DFT results

r²SCAN predicts that a Zn atom (bonded to 4 O; 3.62 Å from the defect) at an O vacancy holding one H (charge +1; as H on metal; the missing O was bonded to 1 In, 1 Ga and 2 Zn; nearest metals Ga at 1.9 Å, In at 2.2 Å, Zn at 2.3 Å, Zn at 2.5 Å and Zn at 3.6 Å) in melt-quenched amorphous InGaZnO4 (quench rate 270 K/ps) (remark: such values missed their lab check; a learned potential made the glass; includes a lasting rearrangement of the glass) has a C_Q(⁶⁷Zn) of 19.5 MHz and a η (EFG) of 0.55.